Compound & Symmetry & System & Theory & Remark & Result \\
\hline
rhombohedral Rh₂O₃ & R-3c, No. 167 & +1.6% biaxial strain in the (0001) plane, other dimensions held & DFT-PBEsol & - & hole effective mass (harmonic mean over directions) 1.982 m_0 \\
rhombohedral MgHgS₂ & R3m, No. 160 & - & DFT (LDA) & - & hole effective mass (harmonic mean over directions) 0.244 m_0 \\
rock salt RbF & Fm-3m, No. 225 & - & DFT (LDA) & - & hole effective mass (harmonic mean over directions) 2.148 m_0 \\
WMo3S3Te5 & Pm & at 2 GPa & GLLB-SC & - & hole effective mass (harmonic mean over directions) 2.249 m_0 \\
ZnBi2GeO6 & R3 & on the lattice of ZnBi2SnO6 & DFT-PBEsol & doubtful & hole effective mass (harmonic mean over directions) 2.215 m_0 \\
SnGeSi4N8 & Pm & +2.4% uniaxial strain along [100], other dimensions held & GFN1-xTB (tight binding) & - & hole effective mass (harmonic mean over directions) 2.307 m_0; strain energy 4.820 meV per atom; tension-positive uniaxial stress 5.406 GPa \\
orthorhombic Ge₂SbS₂I₃ & Cmcm, No. 63 & at 0.5 GPa & rev-vdW-DF2 & doubtful & hole effective mass (harmonic mean over directions) 1.474 m_0 \\
matlockite-type BaFCl & P4/nmm & at 1.5 GPa & DFT-PBEsol & - & hole effective mass (harmonic mean over directions) 1.337 m_0 \\
rhombohedral Ge₅SiN₈ & R-3m, No. 166 & - & WC & - & hole effective mass (harmonic mean over directions) 0.747 m_0 \\
monoclinic GaAlP₂ & Cm, No. 8 & +2.4% uniaxial strain along [010], other dimensions held & DFT-r2SCAN & - & hole effective mass (harmonic mean over directions) 0.372 m_0; strain energy 6.110 meV per atom; tension-positive uniaxial stress 3.907 GPa \\
MgZn2S3 & Cc & - & DFT (LDA) & - & hole effective mass (harmonic mean over directions) 0.441 m_0 \\
cubic Ba₂ZrTiO₆ & Fm-3m, No. 225 & +3% uniaxial strain along [001] & DFT (LDA) & doubtful & hole effective mass (harmonic mean over directions) 1.198 m_0 \\
monoclinic Al₃B₅N₈ & Cm, No. 8 & -2% uniaxial strain along [100] & DFT-r2SCAN & - & hole effective mass (harmonic mean over directions) 0.734 m_0; strain energy 5.403 meV per atom; tension-positive uniaxial stress -11.11 GPa \\
monoclinic Ge₃Si₃N₈ & Pm, No. 6 & - & DFT-PBE & - & hole effective mass (harmonic mean over directions) 1.269 m_0 \\
orthorhombic Si₂GeO₆ & C222, No. 21 & - & DFT (LDA) & doubtful & hole effective mass (harmonic mean over directions) 2.970 m_0 \\
orthorhombic MgHfTiO₅ & Amm2, No. 38 & - & DFT-r2SCAN & - & hole effective mass (harmonic mean over directions) 3.049 m_0 \\